Within PET-OMat-S (machine-learned potential), a neutral missing Ge atom (next to 2 Si and 2 Sn) in SnSi3CGe3 in Pmm2 (32-atom supercell, elemental reference states) is found to have a ΔEf of 0.18 eV.

Within PBEsol, a neutral Co antisite on the Fe site (next to 8 Fe) in Fe6CoNi in R-3m (32-atom supercell, elemental reference states) is found to have a ΔEf of -0.12 eV.

Within BEEF-vdW, a neutral In interstitial in La6In2C in Fm-3m (36-atom cell, from the pure elements) (remark: doubtful: it includes the strain energy of another functional's geometry) is found to have a ΔEf of 0.88 eV.

A neutral Ga vacancy in LaCuZnGa2 in I-4m2 (25-atom cell, from the pure elements) was studied in PBEsol, where its ΔEf equals 1.99 eV.

Within HSE06, a neutral B interstitial in PtAgBi2O6 in R3 (30-atom cell, from the pure elements) (remark: doubtful: it includes the strain energy of another functional's geometry) is found to have a ΔEf of -5.54 eV.

Within PBEsol, a neutral missing O atom (site 6 of 8) in Ti3SiO8 in Cm (36-atom supercell, elemental reference states) is found to have a ΔEf of 5.06 eV.

A neutral W-on-Co antisite (next to 4 Al, 4 Co and 4 W) in TiWCo3Al3 in P-4m2 (32-atom cell, from the pure elements) was studied in MACE-MPA-0 (machine-learned potential), where its ΔEf equals 0.50 eV.

A neutral H interstitial in Pd8AgZn2 in C2/m (33-atom cell, from the pure elements) was studied in PBEsol, where its ΔEf equals -0.26 eV.

A neutral Sb-on-Ag antisite in BaPdAgSb2 in P4/nmm (30-atom cell, from the pure elements) was studied in PBEsol, where its ΔEf equals 0.93 eV.

Within PBEsol, the neutral H interstitial in cubic CsFeF3 (35-atom supercell, elemental reference states) is found to have a ΔEf of 3.12 eV.

Within r2SCAN-L, a neutral missing Al atom in ordered In0.8Al0.2Sb in I-4 (40-atom supercell, elemental reference states) (remark: doubtful: it includes the strain energy of another functional's geometry) is found to have a ΔEf of 2.43 eV.

Within HSE06, the neutral H interstitial in MgHfRhGa in F-43m (32-atom supercell, elemental reference states) (remark: doubtful: it includes the strain energy of another functional's geometry) is found to have a ΔEf of -0.08 eV.